Calculated properties

At the r2SCAN with HSE06 band edges level, the Hᵢ defect in Cu₂In₂TeS₃ [C2, No. 5] (in the growth regime where the defect forms most readily) (remark: further charges may be stable) shows a defect formation enthalpy with the Fermi energy at midgap of 1.33 eV.